DFT results

MnCrSi$_{2}$(001) surface (P2$_{1}$, monoclinic) | r²SCAN | surface energy 2.0 J/m^2
D019 Co3Pt (P63/mmc), (10-10) surface | r²SCAN | surface energy 2.1 J/m^2
Ti5Sb (Cmmm), (010) surface | r²SCAN | surface energy 1.3 J/m^2
γ-V$_{2}$Pb$_{3}$O$_{8}$(10$\bar{1}$1) surface | r²SCAN+rVV10 (remark: perhaps lowered by a distortion) | surface energy 0.5 J/m^2
CrZn$_{2}$N$_{3}$(001) surface (Cmc2$_{1}$, orthorhombic) | r²SCAN | surface energy 1.2 J/m^2
Ga$_{8}$Ni$_{3}$Y$_{3}$(001) surface (Cm, monoclinic), without spin polarization | r²SCAN | surface energy 1.2 J/m^2
AlB2-type ScB$_{2}$(11$\bar{2}$2) surface | r²SCAN | surface energy 2.7 J/m^2
Ag3PS4 (Pmn21), (010) surface | r²SCAN | surface energy 0.2 J/m^2